DFT results

r²SCAN gives fluorine at an interstitial site next to fluorine at an interstitial site in monoclinic ZrO$_{2}$ (space group P2$_{1}$/c, no. 14) (remark: F_i can rearrange into a lower defect) an association energy for (F$_{\mathrm{i}}$–F$_{\mathrm{i}}$)′′ from F$_{\mathrm{i}}$′ + F$_{\mathrm{i}}$′ (positive means attraction) of -0.07 eV.
HSE06 gives a boron substitutional on silicon next to a fluorine substitutional on carbon in 4H-SiC an association energy for (B$_{\mathrm{Si}}$–F$_{\mathrm{C}}$)$^{••}$ from B$_{\mathrm{Si}}$′ + F$_{\mathrm{C}}^{•••}$ (positive means attraction) of 3.08 eV and an association energy for (B$_{\mathrm{Si}}$–F$_{\mathrm{C}}$)$^{×}$ from B$_{\mathrm{Si}}$′ + F$_{\mathrm{C}}^{•}$ (positive means attraction) of 1.77 eV.
HSE06 predicts that F on O's site next to N on O's site in MgO (space group Fm-3m) has an association energy for (F$_{\mathrm{O}}$–N$_{\mathrm{O}}$)$^{••}$ from F$_{\mathrm{O}}^{•}$ + N$_{\mathrm{O}}^{•}$ (positive means attraction) of -0.38 eV, an association energy for (F$_{\mathrm{O}}$–N$_{\mathrm{O}}$)$^{•}$ from F$_{\mathrm{O}}^{•}$ + N$_{\mathrm{O}}^{×}$ (positive means attraction) of 0.08 eV and an association energy for (F$_{\mathrm{O}}$–N$_{\mathrm{O}}$)$^{×}$ from F$_{\mathrm{O}}^{•}$ + N$_{\mathrm{O}}$′ (positive means attraction) of 0.54 eV.
r²SCAN predicts that a carbon substitutional on oxygen next to a fluorine substitutional on oxygen in bixbyite In$_{2}$O$_{3}$ (space group Ia-3, no. 206) (remark: the host may rearrange around C_O–F_O(+5); C_O–F_O(+5) may not be converged; the host may rearrange around C_O(+4)) has an association energy for (C$_{\mathrm{O}}$–F$_{\mathrm{O}}$)$^{•••••}$ from C$_{\mathrm{O}}^{••••}$ + F$_{\mathrm{O}}^{•}$ (positive means attraction) of -1.16 eV.